Formula, Symmetry, Case, Functional, Remark, Result
bare (100) surface of TiN, -, "ordered monolayer of the thiol C11H24OS (R-SH → RS* + ½ H2, R = 11-hydroxyundecyl), 4.48 molecules per nm², 2 per cell", r2SCAN+rVV10 on rev-vdW-DF2 geometries, not checked against measurements, monolayer formation energy per molecule from the uncoated substrate and the vapor (negative values favorable) -2.33 eV; surface work function prior to functionalisation 2.78 eV
clean W(110), -, "reaction AlMe3 → AlMe2* + Me* (AlMe3 = trimethylaluminium) at a full inhibitor layer of (dimethylamino)trimethylsilane (bound by SiMe3(NMe2) → SiC5H14N* + ½ H2; 2.0 per nm²), 1.48 nm² cell, gas at 10 Pa", transition-state theory on r2SCAN+rVV10, "not checked against measurements; the product can fall back, so it assumes a further step that takes 1 s; with estimated vibrations", "log10(net TOF / s⁻¹) at 150 °C, without competing reactions 4.0; log10(net TOF / s⁻¹) at 250 °C, without competing reactions 0.5; log10(net TOF / s⁻¹) at 350 °C, without competing reactions -2.0"
Ta, Im-3m, "step along [1-11] on the (110) surface, unreconstructed, one layer high, from the vicinal (4 3 -1) surface with terraces 9.4 Å wide, for the Ta atom with 8 neighbours within 3.41 Å", PBEsol, -, displacement Δz from the ideal bulk site along the outward normal of the vicinal surface -0.21 Å; average change from bulk in the lengths of bonds to neighboring atoms -3.2 %; occupied d-band center relative to the Fermi level -1.52 eV
gas-phase dissociative attachment (e + Cu(OAc) → OAc + Cu⁻), -, -, CCSD(T)//ωB97X-D3(BJ), not checked against measurements, thermodynamic energy threshold E_thr at 0 K 2.46 eV
interstitial F at the coincidence interface of C54 TiSi2(001) with Ta-terminated WC-type TaN(0001), -, "most stable site, one solute atom per 1.38 nm², matched at 7:19 surface cells, rotated by 4.2°, TaN strained by -1.2% and -1.8%, with a the shortest axis and c the longest", r²SCAN, "an idealized interface, with no sites tried inside the TaN; the host has moments that may be an artifact", r_min(F–Ti) measured from the solute 1.97 Å; r_min(F–Ta) measured from the solute 2.08 Å; r_min(F–Si) measured from the solute 2.61 Å; Bader charge of the F solute -0.81 e; Voronoi cell volume of the F solute 14.7 Å^3
gas-phase ion-pair formation e⁻ + TiCl3(OPh) → TiCl2(OPh)⁺ + Cl⁻ + e⁻, -, -, B2GP-PLYP-D3(BJ)//ωB97X-D3(BJ), not checked against measurements; a ground state's spin is unsure, thermodynamic energy threshold E_thr at 0 K 8.40 eV
interstitial Cu at the Σ19 (331)[1-10] symmetric tilt grain boundary in diamond-cubic Si, -, "most stable site, charge 0, one solute atom per 0.97 nm²", r²SCAN, -, r_min(Cu–Si) measured from the solute 2.44 Å; Bader charge of the Cu solute 0.09 e; Voronoi cell volume of the Cu solute 19.8 Å^3
amorphous InZnO_x (In/Zn = 5/1), -, "In atom (neighbours O at 2.10, 2.15, 2.16, 2.16 and 2.19 Å; nearest metal In at 2.93 Å; 2.15 Å from the defect) at an O vacancy (charge +1; the missing O was bonded to 4 In; nearest metals In at 1.9 Å, In at 2.1 Å, In at 2.4 Å, In at 2.9 Å and In at 3.7 Å)", HSE06 on r2SCAN geometries, a learned potential made the glass; it may ionize in a larger cell; this form is never the stable one in HSE06, Ns↑ − Ns↓ in the atom's PAW sphere 0.020 electrons; np↑ − np↓ within the atomic PAW sphere 0.019 electrons; atomic d spin population ρd within the PAW radius 0.009 electrons
"Ge(100)-(2×1), with one H on each dimer atom", -, "etch step (*Ge)2(*GeH)GeH + HF(g) + NH3(g) → (*Ge)2(*GeH)GeF + H2(g) + NH3(g) (HF replacing H, with NH3 as the proton's relay), 1.28 nm² cell", r2SCAN+rVV10, -, lower bound on the imaginary frequency of the transition state 660 cm⁻¹
YBr(NH2)⁺ formation from gaseous YBr2(NH2)⁺ by neutral loss of Br, -, -, ωB97M-V//ωB97X-D3(BJ), not checked against measurements, dissociation energy at 0 K 1.61 eV
antipolar Pbca phase of HfO2 with Ba substituted on 3.12% of the cation sites and 1.56% of the O sites vacant for charge compensation, -, "clamped to the polar phase's (111) plane at -3% biaxial strain, in its own lowest orientation, one quasi-random Hf31BaO63 cell", r2SCAN+rVV10, -, "cell volume divided by the number of cation sites 32.20 Å^3; average in-plane stress (positive = tensile, negative = compressive) -11.7 GPa"
"freestanding ZrO2 membrane with (110) faces and 4 cation layers, derived from the centrosymmetric Pbcn polymorph", -, "indexed on a 5.0 × 5.6 × 5.2 Å cell, with 3 H2O taken up on each face per 39 Å² cell", PBEsol on r2SCAN+rVV10 geometries, not checked against measurements, "relative energy of the parent bulk polymorph, referenced to bulk monoclinic P21/c 159.5 meV per cation"
CuAu-I AlGaAs2, -, "Ru-on-Al substitution, an ordered alloy", r2SCAN with HSE06 band edges, such peaks were too low in GaN, luminescence band maximum for radiative capture of an electron by the defect with charge +1 0.74 eV
OH adsorbed on β-Si3N4(0001) with 6.0 OH and 6.0 NH per nm², -, "coverage 0.67 per nm², intact", rev-vdW-DF2//r2SCAN+rVV10, "not checked against measurements; a self-trapped state could be lower; the gap nearly closes, so it's sensitive to the cell and method; the surface is metastable, as it has a lower form; at best metastable, as a reacted form is lower in r2SCAN+rVV10", adsorption energy E_ads (negative = exothermic) -1.46 eV
amorphous In-Zn oxide (In:Zn = 1:3), -, "Zn atom (bonded to 4 O; 3.41 Å from the defect) at an O vacancy holding two H (charge +2; as one H on metal and a hydroxyl; the missing O was bonded to 2 In and 2 Zn; nearest metals Zn at 1.8 Å, Zn at 2.3 Å, In at 2.5 Å, In at 2.6 Å and Zn at 2.8 Å)", r²SCAN, "not checked against measurements; a learned potential made the glass; without the cell's charged background, about 0.2 eV higher per unit of positive charge; with the core hole its sign may differ", initial-state chemical shift of the Zn 1s binding energy from its mean in the defect-free film 0.33 eV; defect-induced initial-state shift in the Zn 1s binding energy of the same atom 0.14 eV
w-Al0.67Sc0.33N with Be at 6.25% of the metal sites and charge-balancing vacancies at 2.08% of the N sites, -, "stress-free, one quasi-random Al29Sc16Be3N47 cell", LDA, the same calculation in r2SCAN+rVV10 missed its lab check, electromechanical coupling coefficient k_t² 26.9 %
clean Au(111), -, "ordered monolayer of the phosphonic acid C4H11O3P (R-PO(OH)2 → RPO3H* + ½ H2, R = butyl), 3.92 molecules per nm², 2 per cell", rev-vdW-DF2, this kind of calculation missed its lab check; such tilts were far too large; without the herringbone reconstruction, average chain tilt angle with respect to the surface normal 54 deg
one F atom replacing one O atom in amorphous In-Ga oxide (In:Ga atomic ratio 1:1), -, "charge -1, as a fluoride ion, with two electrons trapped near it, with F bonded to Ga at 1.82 Å, Ga at 2.19 Å", r²SCAN, "a learned potential made the glass; the ion has left its site, so it's more like an interstitial near a neutral vacancy", highest harmonic vibrational frequency of the defect atoms (host fixed) 509 cm⁻¹; net atomic charge of that F from Bader analysis -0.80 e
the reaction cyclo[CH2CH2CH2CHCH]* → cyclo[CH2CH2CHCHCH]* + H* on Al-terminated Al3Ta(110), -, -, RPBE//rev-vdW-DF2, not checked against measurements, ΔrE for separately adsorbed species 0.25 eV
gas-phase reaction cyclo[CH(CH3)CH2CH2CH2CH2] → cyclo[C(CH3)CH2CH2CH2CH2] + H, -, -, ωB97M(2)//PBE0-D3(BJ), not checked against measurements, molar reaction enthalpy at 298 K 397.6 kJ/mol
(001)-oriented polar orthorhombic Hf0.5Zr0.5O2 (space group Pca2_1) between short-circuited (110)-oriented tungsten electrodes, -, "8 cation planes thick, ordered alloy, bcc W strained to fit the film, abrupt single-domain model, polarization counted from cubic fluorite, with 1/2 O added for each outermost cation at its top interface, polarized away from the top interface", LDA on r2SCAN+rVV10 geometries, not checked against measurements; includes any change in the interface's reconstruction, "excess-oxygen formation energy at the initially stoichiometric interface (uncorrected, chemical potential set by O2 at 0 K) -4.31 eV per O added"
amorphous InGaZnO4 of low density (5.24 g/cm³), -, "Zn atom (bonded to 5 O; 3.93 Å from the defect) at an O vacancy holding one H (charge +1; as H on metal; the missing O was bonded to 2 In, 1 Ga and 1 Zn; nearest metals Ga at 1.8 Å, Zn at 2.0 Å, In at 2.5 Å, In at 3.1 Å and In at 3.7 Å)", r²SCAN, such values missed their lab check; a learned potential made the glass, zinc-67 quadrupolar coupling C_Q 5.8 MHz; electric field gradient asymmetry parameter 0.61
lone W atom adsorbed on Ru(0001) with both in-plane lattice constants expanded by 3%, -, -, transition-state theory on r2SCAN+rVV10, not checked against measurements, Γ_hop per path in the easiest direction at 25 °C 160 s⁻¹; Γ_hop per path in the easiest direction at 100 °C 18000 s⁻¹; Γ_hop per path in the easiest direction at 250 °C 3.8e+06 s⁻¹; Γ_hop per path in the easiest direction at 400 °C 7.3e+07 s⁻¹
adsorbate-free (111) surface of CoSi2 with Si/Co/Si as its top three atomic layers, -, "Cl atom (in BCl2; bonded to B) of reacted BCl3 (split into BCl2 (on Co and Si) and Cl (on Co and Si)), coverage 0.91 per nm²", RPBE ΔSCF on r2SCAN+rVV10 geometries, "its lab check passed, but had no case like this; other products may be lower", Cl 2p3/2 core-level binding energy relative to EF (calibrated against one experimental peak) 199.02 eV